α-osmium tetraphosphide
functional: r2SCAN+rVV10
calculated density: 6.76 g cm⁻³
energy relative to competing phases: 16 meV per atom
cohesive energy Ec: 5.01 eV per atom
lab value: density = 6.78 g/cm³ (r (CdP4 type), 298 K, X-ray density)